Task: estimate the HISS result for O vacancy with added N near the amorphous ZrO2/amorphous Al2O3 interface (0.1 Å deep in a-Al2O3, measured from interface 1) (remark: one site in one model; includes a wider rearrangement of the stack; a lower structure may be missing; the passivant doesn't stay bonded at the defect; an unsure charge correction; its depth differs with its charge; not checked against measurements).
Answer: binding energy (positive if bound) relative to a free N atom (Fermi level at the VBM of amorphous ZrO2) 6.23 eV

Task: estimate the HSE06+D3(BJ) result for a near-interface V_S–N defect in an a-SiO2/ML MoS2 stack (distance to interface 1 = 1.5 Å, in 1L-MoS2) (remark: one site in one model; not checked against measurements).
Answer: binding energy (positive if bound) relative to a free N atom (charge +1 before and after) 6.00 eV, binding energy (positive if bound) relative to a free N atom (charge 0 before and after) 5.86 eV, binding energy (positive if bound) relative to a free N atom (Fermi level at the VBM of monolayer MoS2) 5.95 eV and binding energy (positive if bound) relative to a free N atom (Fermi level at mid-gap of monolayer MoS2) 6.11 eV